Compound; Space group; Case; Theory; Result
La2NiAl4Ge2; I4/mmm; +2.4% biaxial strain in the (100) plane; DFT-r2SCAN; atomic volume 20.8 Å³ per atom
InSc3N4; R3m; -; DFT-PBEsol; atomic volume 14.5 Å³ per atom
V6NO; R-3; -; DFT-r2SCAN; density of states within about 0.2 eV of the Fermi energy 0.795 states/eV per atom
In2AlAsSb2; F222; -; BEEF-vdW; density of states within about 0.2 eV of the Fermi energy 0.407 states/eV per atom
TiP4; Cmmm; -; HISS+SOC; density of states within about 0.4 eV of the Fermi energy 0.295 states/eV per atom
Ba2Ag2Te2Se; C2/m; -; DFT-r2SCAN; E_form -1.28 eV per atom
Ni2In3; P-3m1; -0.75% uniaxial strain along [11-20]; DFT-r2SCAN; average strain perpendicular to the loading direction 0.225 %
YAg2Si2; I4/mmm; -; DFT-PBEsol; E_form -0.49 eV per atom